At the r2SCAN+rVV10 level, the reaction Ge-S + H2 → Ge-H + H-S of one molecule with one Ge-S bond in non-crystalline GeS2 (reaction product at one 2.25 Å bond chosen for a low-energy saddle point, where the attacked Ge had 4 S neighbours and the leaving S had 2 Ge, its other bond lying at 104° to this one) (remark: a learned potential made the glass; other bonds change too) shows a Bader charge on Ge at the site of attack of 1.37 e, a Bader charge on the leaving S atom of -0.33 e, a q_Bader(attacking H of the molecule) of -0.27 e and a QTAIM charge of the transferred H atom of 0.06 e.